[r2SCAN+rVV10] α-quartz SiO2(10-10) with 7.6 vicinal silanols per nm², etch step (*O)3Si(OH) + HF(g) → (*O)2SiF(OH) + *OH (HF breaking the Si-O back bond, with a neighbouring group of the surface as the proton's relay), 1.31 nm² cell (remark: not checked against measurements): adsorption energy before reaction (negative if bound) = -0.68 eV, reaction energy (from the separated reactants to the product) = -0.21 eV, reaction energy (from the separated reactants to the product, at the best site found) = -0.46 eV
[rev-vdW-DF2//r2SCAN+rVV10] Si0.5Ge0.5(100) (2×1) reconstruction with one Cl on each atom of the dimers, etch step H(g) → H (on the site's own Ge), with the surface's Ge-Si and Ge-Cl parted, and Si-Cl formed (the first reaction of H• near the Ge-Si back bond of (*Si)GeCl3; once the site has reacted with 2 Cl2), Ge site with initial d(Ge–Cl) = 2.17, 2.17, 2.17 Å and d(Ge–Si) = 2.52 Å, 1.22 nm² supercell (remark: not checked against measurements; includes the strain of a crowded layer; one random arrangement of the alloy): adsorption energy before reaction (negative if bound) = -0.06 eV
[HSE06-D3(BJ)//r2SCAN+rVV10 with a ωB97M-V cluster correction] Ge(111), with one H on each top Ge atom, etch step (*Ge)SiCl3 + H2O(g) → *GeH + SiCl3(OH)(g) (H2O breaking the last Si-Ge back bond), 1.25 nm² cell (remark: not checked against measurements): adsorption energy before reaction (negative if bound) = -0.18 eV, reaction energy (from the separated reactants to the separated products) = -0.36 eV, reaction energy (from the separated reactants to the adsorbed products, before desorption) = -0.74 eV, desorption energy of the gaseous product = 0.38 eV
[ωB97M-V//r2SCAN+rVV10] α-Al2O3(0001), hydroxylated, 15.3 bridging OH groups/nm², reaction O-H* + SbCl3 → O-SbCl2* + HCl (first ligand exchange), 1.37 nm² slab cell (remark: not checked against measurements): adsorption energy before reaction (negative if bound) = -0.95 eV, reaction energy (from the separated reactants to the separated products) = -0.23 eV, reaction energy (from the separated reactants to the separated products, at the best site found) = -0.48 eV, reaction energy (from the separated reactants to the adsorbed products, before desorption) = -0.60 eV, desorption energy of the gaseous product = 0.38 eV
[ωB97M-V//r2SCAN+rVV10 with a CCSD(T) cluster correction] H-terminated Ge(001)-(2×1), reaction GeCl2(g) + H* → GeHCl2* (insertion in a surface bond) at a surface Sn atom next to Ge, 2.56 nm² slab cell (remark: not checked against measurements): adsorption energy before reaction (negative if bound) = -0.74 eV, reaction energy (from the separated reactants to the product) = -1.29 eV
[HSE06-D3(BJ)//r2SCAN+rVV10] (010) YF3 surface, ligand transfer F* + TiCl4 → Cl* + TiFCl3, which hands Cl to a top Y atom (originally bonded to 8 F), lateral cell area of 1.66 nm² (remark: not checked against measurements): adsorption energy before reaction (negative if bound) = -1.09 eV, reaction energy (from the separated reactants to the separated products) = -0.14 eV, reaction energy (from the separated reactants to the adsorbed products, before desorption) = -1.23 eV, desorption energy of the gaseous product = 1.09 eV
[RPBE//r2SCAN+rVV10] clean GaN(10-10) surface, reaction B(C2H5)3(g) → B(C2H5)2* + C2H5* (dissociative adsorption; B(C2H5)2 goes to the N atom and C2H5 to the Ga atom) at two top atoms that face each other across a trough (bare Ga and bare N), 1.32 nm² slab cell (remark: not checked against measurements): adsorption energy before reaction (negative if bound) = 0.24 eV, reaction energy (from the separated reactants to the product) = -0.13 eV
[rev-vdW-DF2//r2SCAN+rVV10] fluorinated m-HfO2(-111), F areal density 18.3 × 10¹⁴ cm⁻², ligand transfer F* + Htfac → tfac* + HF (tfac = trifluoroacetylacetonate), which hands tfac to a top Hf atom (originally bonded to 5 F and 3 O), lateral cell area of 1.31 nm² (remark: not checked against measurements; the starting site has a lower form; the surface is metastable, as it has a lower form): adsorption energy before reaction (negative if bound) = -0.77 eV, reaction energy (from the separated reactants to the separated products) = -0.06 eV, reaction energy (from the separated reactants to the adsorbed products, before desorption) = 0.79 eV
[rev-vdW-DF2//r2SCAN+rVV10] H-terminated InN(000-1), reaction Ga(CH3)3(g) + H* → Ga(CH3)2* + CH4(g) (exchange with a surface group; the molecule's C atom bonds to the surface group's H atom, and the rest of the molecule stays on the surface) at a surface N atom, three out of four top-layer atoms carry H, 1.30 nm² simulation cell (remark: not checked against measurements): adsorption energy before reaction (negative if bound) = -1.56 eV, reaction energy (from the separated reactants to the separated products) = -0.71 eV, reaction energy (from the separated reactants to the adsorbed products, before desorption) = -0.88 eV, desorption energy of the gaseous product = 0.17 eV
[ωB97M-V//r2SCAN+rVV10] otherwise H-terminated diamond (110) surface, reaction H(g) + CH3* → CH2* + H2(g) (abstraction by a radical) at a surface C atom, adjacent C-H group, surface supercell of 1.07 nm² (remark: not checked against measurements): adsorption energy before reaction (negative if bound) = 0.06 eV, reaction energy (from the separated reactants to the separated products) = -0.38 eV, reaction energy (from the separated reactants to the adsorbed products, before desorption) = -0.45 eV, desorption energy of the gaseous product = 0.07 eV
[rev-vdW-DF2//r2SCAN+rVV10] hydroxylated bixbyite In2O3(111) (3.4 bridging OH nm⁻²), reaction O-H* + Si2Cl6 → O-Si(SiCl3)Cl2* + HCl (first ligand exchange; SiCl3 = trichlorosilyl), 1.78 nm² slab cell (remark: not checked against measurements; a more strongly bound state lies off this path): adsorption energy before reaction (negative if bound) = -1.26 eV
[HSE06-D3(BJ)//r2SCAN+rVV10 with a CCSD(T) cluster correction] β-Si3N4(0001) with NH2 at 6.0 × 10¹⁴ cm⁻² and NH at 6.0 × 10¹⁴ cm⁻², reaction N-SiH(NMe2)2* + NH2 → N-SiH(NMe2)(NMeCH2)* + NH3 (hydrogen abstraction by a radical; following N-H* + SiH(NMe2)3 → N-SiH(NMe2)2* + HNMe2; the grafted Si is bonded to one NH of the surface), periodic cell with a 1.50 nm² cross section (remark: not checked against measurements; no other adsorption site was searched): adsorption energy before reaction (negative if bound) = 0.06 eV